Simulation summary

Compound, Symmetry, Case, Functional, Remark, Result
CuAu-ordered AlGaAs₂, -, "substitutional In on the Al site (InAl), atomically ordered alloy", DD-RSH-CAM, -, only stable charge state q 0.00 e
"aniline adsorbed on Si0.5Ge0.5(100)-(2×1), with one Cl on each dimer atom", -, "coverage 0.82 per nm², intact", HSE06-D3//r2SCAN+rVV10, not checked against measurements; one random arrangement of the alloy, "energy of adsorption, negative when adsorption is favorable -0.51 eV"
amorphous Al₂O₃ film surface with an areal OH density of 7.2/nm², -, "reaction MoOCl4 → MoOCl3* + Cl*, at a gas pressure of 10 Pa, in a 1.11 nm² simulation cell", transition-state theory on rev-vdW-DF2//r2SCAN+rVV10, this method missed its lab check on sticking probabilities; includes a surface proton's move; one patch of a glass that a learned potential made; the saddle may be that of another motion; the slab has a lower form; with estimated vibrations, log10(k/s⁻¹) from the adsorbed state at 250 °C 2.4
amorphous TiO₂ film surface with an areal OH density of 4.1/nm², -, "bis(ethylbenzene)molybdenum adsorbed, slab cell with a surface area of 1.46 nm²", transition-state theory on r2SCAN+rVV10, not checked against measurements; an electron probably moves on adsorption; one patch of a glass that a learned potential made; the adsorbed molecule is an ion, "activation energy for molecular desorption from the Arrhenius equation at 250 °C 1.57 eV; log₁₀ of the Arrhenius prefactor for desorption of the intact molecule, in s⁻¹, at 250 °C 18.5; base-10 logarithm of the rate constant for desorption of the intact molecule in s⁻¹ at 150 °C -0.2; base-10 logarithm of the rate constant for desorption of the intact molecule in s⁻¹ at 250 °C 3.4; base-10 logarithm of the rate constant for desorption of the intact molecule in s⁻¹ at 350 °C 5.8; base-10 logarithm of the rate constant for desorption of the intact molecule in s⁻¹ at 450 °C 7.5"
bare tungsten(110), -, "reaction [S]* + Mo(CO)6 → [S]Mo(CO)5* + CO at a full inhibitor layer of benzenethiol (bound by PhSH → C6H5* + S* + ½ H2; 2.0 per nm²), at a gas pressure of 10 Pa, in a 1.48 nm² simulation cell", transition-state theory on optB88-vdW//r2SCAN+rVV10, not checked against measurements; with estimated vibrations, Arrhenius-form activation energy for release of the gaseous product from the surface at 250 °C 1.60 eV; log10(k_des/s⁻¹) of the gaseous product at 250 °C 2.6
transition state in the aqueous cleavage of the Si-H bond of Si-H on the dimer of a nine-atom cage cut from Si(100) and capped with H (a cluster model of silicon) by HF, -, "3 further explicit waters, etchant at 1 mol/L, direct path with no adduct; at this point: Si-F forms, Si-H breaks and 3 H transfers", B3LYP-D4/C-PCM, -, length of the Si–H bond to the leaving group 1.810 angstrom; magnitude of the imaginary frequency ν‡ 958 1/cm; Si-F distance (forming bond) 1.692 angstrom; attack angle relative to the bond to the leaving group 82 deg
am-InGaZnO₄ with a surface OH concentration of 6.9 per nm², -, "Ga atom (in Cl2Ga; bonded to 2 Cl, and to 2 O of the surface) of reacted GaCl3 (split into Cl2Ga (on O) and Cl (on Zn)), surface coverage 0.86 nm⁻²", HSE06 ΔSCF on r2SCAN+rVV10 geometries, "its lab check passed, but had no case like this; one small patch, and a learned potential made the glass; the surface is metastable, as it has a lower form; its calibration, in a metal, may not carry over; other products may be lower", "Ga 2p3/2 binding energy (referenced to the vacuum level of the adsorbate-free surface, calibrated to one measured line) 1123.56 eV"
the gas-phase reaction RuO4 → RuO3 + O, -, -, a collision-limit estimate on ωB97M-V//PBE0-D3(BJ) with Lindemann falloff, "not checked against measurements; unsure, as CCSD(T) disagrees; the products need a change of spin", "lg(k_upper / s⁻¹) at 300 °C, 100 Pa of N₂ -14.3"
"Si(100)-(2×1), with one H on each dimer atom", -, "SiH4 adsorbed, 1.18 nm² cell", optB88-vdW//r2SCAN+rVV10, not checked against measurements, "adsorption energy for molecular (undissociated) adsorption, negative if favorable -0.27 eV"
TiN(111)/Hf₀.₅Zr₀.₅O₂ (orthorhombic)/TiN(111) + 5.6 O/nm², -, model's 15 O atoms bonded to three Ti and two Hf in the orthorhombic Hf0.5Zr0.5O2 in a stack, PBEsol on r2SCAN geometries, atoms' shifts narrowly missed their lab check; one small model of the interface; the oxide has a head-to-head domain wall; the shift's zero is unsure by a few tenths of an eV, mean initial-state O 1s binding-energy shift (relative to the mean line 3 to 5.5 Å from the metal in the orthorhombic Hf0.5Zr0.5O2) 0.47 eV; lowest initial-state O 1s binding-energy shift (relative to the mean line 3 to 5.5 Å from the metal in the orthorhombic Hf0.5Zr0.5O2) 0.31 eV; highest initial-state O 1s binding-energy shift (relative to the mean line 3 to 5.5 Å from the metal in the orthorhombic Hf0.5Zr0.5O2) 0.64 eV
polar orthorhombic (Pca21) HfO2 with Mg on 3.12% of the cation sites and compensating vacancies on 1.56% of the O sites, -, "clamped to the polar phase's (111) plane at -3% biaxial strain, in its own lowest orientation, one quasi-random Hf31MgO63 cell", HSE06 on r2SCAN+rVV10 geometries, not checked against measurements, energy relative to the polar orthorhombic Pca2_1 film 0.0 meV per formula unit
copper, "Fm-3m, no. 225", "decohesion at a (111) layer of arsenic atoms substituting for copper, Γ_As = 4.52 nm⁻² (1 per 4 primitive 2D cells), cell charge q = 0, cleaved between atomic planes spaced by 2.06 Å", DFT (r2SCAN), -, rigid separation energy in the large-separation limit 2.274 J/m²
gas-phase dissociation BMe2(OSiMe3) → BMe2 + OSiMe3, -, -, B2GP-PLYP-D3(BJ)//ωB97X-D3(BJ), not checked against measurements, dissociation energy at 0 K 6.44 eV
free-standing (111) slab of polar orthorhombic (Pca21) HfO₂ with 5 cation layers, -, "polar axis [001], replacements of 3 O by 2 N, 1 per side per 45 Å² cell", r2SCAN+rVV10, not checked against measurements, interlayer spacing between cation layers 1 and 2 (numbered from the positively polarized surface) 2.901 angstrom; interlayer spacing between cation layers 2 and 3 (numbered from the positively polarized surface) 2.926 angstrom; interlayer spacing between cation layers 3 and 4 (numbered from the positively polarized surface) 2.974 angstrom; interlayer spacing between cation layers 4 and 5 (numbered from the positively polarized surface) 2.868 angstrom
bixbyite indium sesquioxide, "Ia-3, no. 206", "vacant In site (VIn), In site with 6 O ligands, mean bond length 2.19 Å, net spin moment 3 μB when the charge is +2 and 2 μB when it is +1", DFT (r2SCAN), the same atoms are lower as another defect; the spin is unsure; one charge would lose its carrier to a band; from an extrapolated curve; such values missed their lab check, "ΔE_rel at q = +2, initial geometry q = +1 0.35 eV; Huang–Rhys S of the final charge state +2 after a vertical transition at the geometry of charge state +1 10"
MgCp2 adsorbed on bare Ir(111), -, "coverage 0.98 per nm², intact", r2SCAN+rVV10, "partly dissociated, with a bond stretched by over 18%", closest bonding distance of adsorbate Mg to surface Ir 2.70 angstrom; closest bonding distance of adsorbate C to surface Ir 2.19 angstrom; largest change in Mg-C bond length on adsorption 0.527 angstrom; largest C-C bond length change upon adsorption 0.051 angstrom; largest change in C-H bond length on adsorption 0.021 angstrom
CH₃C(N)NC* → CH₃CN* + CN* on Al/Co-terminated CoAl(110), -, -, harmonic transition-state theory on rev-vdW-DF2, this method missed its lab check on barriers; the program warned about an electronic state, log10 k_f(200 °C) in s⁻¹ 4.0; log10 k_f(300 °C) in s⁻¹ 5.6; log10 k_f(400 °C) in s⁻¹ 6.7
polar orthorhombic (Pca21) Hf0.5Zr0.5O2 with Te on 3.12% of the cation sites, -, "stress-free, one quasi-random Zr16Hf15TeO64 cell", r2SCAN+rVV10, not checked against measurements, a 5.263 angstrom; unit-cell edge b 5.048 angstrom; c 5.069 angstrom
"ZrO₂:Ba (Pca2₁, 3.12% cation-site substitution, 1.56% of O sites vacant for charge balance)", -, "biaxially strained (-3%) (111) film, single Zr₃₁BaO₆₃ SQS, coherent polarization reversal, O-crossing path through Pbcm (cation planes traversed)", DFT (LDA), the same calculation in r2SCAN+rVV10 missed its lab check; real films switch at far lower fields, "E_c (intrinsic, max. path slope, forward) 13.5 MV/cm; intrinsic coercive field from max. dE/dP along the path, backward switching 16.6 MV/cm"
gaseous Pt(MeCp), -, name: (methylcyclopentadienyl)platinum, binary-encounter-Bethe (BEB) theory on Hartree-Fock orbitals with an ωB97M-V threshold, not checked against measurements; Hartree-Fock's electronic state may differ from DFT's, total electron impact ionisation cross-section at 50 eV 20.0 Å²; total electron impact ionisation cross-section at 70 eV 20.9 Å²; total electron impact ionisation cross-section at 100 eV 20.3 Å²; total electron impact ionisation cross-section at 200 eV 16.2 Å²; total electron impact ionisation cross-section at 500 eV 9.51 Å²; total electron impact ionisation cross-section at 1000 eV 5.78 Å²
indium(III) nitride, "P6₃mc, no. 186", "Mg replacing In at the I_1 fault, (0001) plane,, defect charge of -1", PBEsol on r2SCAN geometries, not checked against measurements, "dopant segregation energy at the site closest to the fault plane, taken from the side of the polar fault with the lower dopant energy, negative values meaning segregation is favored 0.090 eV; dopant segregation energy at the most favorable site near the fault, taken from the side of the polar fault with the lower dopant energy, negative values meaning segregation is favored 0.004 eV"
isolated system of one neutral phosphorus atom and one neutral technetium atom, -, "lowest-lying state found, measured from the free-atom dissociation limit", scalar-relativistic r2SCAN, not checked against measurements, two-body interaction energy at 0.2 Å separation 11592.2 eV; two-body interaction energy at 0.25 Å separation 7097.2 eV; two-body interaction energy at 0.3 Å separation 4656.3 eV; two-body interaction energy at 0.35 Å separation 3239.9 eV; two-body interaction energy at 0.4 Å separation 2313.4 eV; two-body interaction energy at 0.45 Å separation 1651.1 eV
C diffusion in fcc Rh (bulk), -, -, DFT (r2SCAN), this method missed its lab check, migration barrier of the interstitial C 1.61 eV
"dissociative electron ionisation of an isolated CClBrI molecule giving neutral CClBr, I⁺ and 2 outgoing electrons", -, -, B2GP-PLYP-D3(BJ)//ωB97X-D3(BJ), not checked against measurements, thermodynamic threshold (T = 0 K) 12.03 eV
"dissociative electron ionisation of an isolated GeH₂(SiH₃) molecule giving neutral GeH(SiH₃), H⁺ and 2 outgoing electrons", -, -, r2SCAN-D4//ωB97X-D3(BJ), not checked against measurements, thermodynamic threshold (T = 0 K) 16.32 eV
amorphous In-Ga-O with In:Ga = 1:1, -, "O atom (bonded to 2 In and 1 Ga; 3.79 Å from the defect) at an O vacancy (charge +2; the missing O was bonded to 3 In and 1 Ga; nearest metals In at 2.2 Å, Ga at 2.3 Å, In at 2.5 Å, In at 2.6 Å and Ga at 3.8 Å)", HSE06 on r2SCAN geometries, such values missed their lab check; a learned potential made the glass, C_Q(¹⁷O) 4.82 MHz
EtNH2 adsorbed on α-quartz SiO2(0001) with 9.7 geminal silanols per nm², -, molecularly adsorbed at 0.70 per nm², RPBE-D3//r2SCAN+rVV10, the same calculation in r2SCAN+rVV10 missed its lab check, "energy of adsorption, negative when adsorption is favorable -0.70 eV"
free-standing (011) slab of polar orthorhombic (Pca21) ZrO₂ with 8 cation layers, -, "P_s along c, 1 × (OH⁻ on the + face, H⁺ on the − face) adsorbed per cell of area 38 Å²", one-shot HSE06 on r2SCAN+rVV10 orbitals and geometries, this method missed its lab check; sensitive to the arrangement of H; the k-mesh can miss a band edge, ionization energy from the bulk VBM at the positive polar surface 8.01 eV; ionisation energy from the bulk band edge (polarisation's negative face) 6.87 eV
amorphous In-Ga-Zn oxide (In:Ga:Zn = 1:1:4), -, "Ga atom (bonded to 4 O; 3.69 Å from the defect) at an O vacancy holding one H (charge +1; as H on metal; the missing O was bonded to 1 In, 1 Ga and 2 Zn; nearest metals Ga at 1.9 Å, Zn at 2.0 Å, In at 2.5 Å, Zn at 2.6 Å and Zn at 3.3 Å)", DFT (r2SCAN), "not checked against measurements; a learned potential made the glass; without the cell's charged background, about 0.2 eV higher per unit of positive charge; with the core hole its sign may differ", Ga 1s BE shift (initial state only) vs. mean Ga BE of the defect-free film 0.52 eV; initial-state ΔBE(Ga 1s) vs. the same atom without the defect 0.06 eV
gas-phase dissociative electron attachment e⁻ + GaMe2(OH) → GaMe2 + OH⁻, -, -, r2SCAN-D4//ωB97X-D3(BJ), not checked against measurements, thermodynamic threshold (T = 0 K) 2.92 eV
bare ruthenium(0001), -, "reaction Ti(NMe2)4 → C8H23N4Ti* + H* (by C-H scission; Ti(NMe2)4 = tetrakis(dimethylamido)titanium) at a full inhibitor layer of acetylacetone (enol) (bound by Hacac → C5H7O2* + ½ H2; 2.5 per nm²), at a gas pressure of 10 Pa, in a 1.57 nm² simulation cell", transition-state theory on optB88-vdW//r2SCAN+rVV10, "not checked against measurements; a product has no bond to the surface, and might desorb; assumes that the H is carried off; the inhibitors move aside, over an unknown barrier; with estimated vibrations", "log₁₀ of the net reaction rate per surface site (s⁻¹) at 150 °C, side reactions ignored -11.6; log₁₀ of the net reaction rate per surface site (s⁻¹) at 250 °C, side reactions ignored -10.7; log₁₀ of the net reaction rate per surface site (s⁻¹) at 350 °C, side reactions ignored -10.0"
"ionizing electron–MoBr(CO) collision in the gas phase that yields the MoBr cation, a neutral CO fragment and 2 free electrons", -, -, PBE0-D3(BJ)//ωB97X-D3(BJ), not checked against measurements, thermodynamic threshold (T = 0 K) 9.63 eV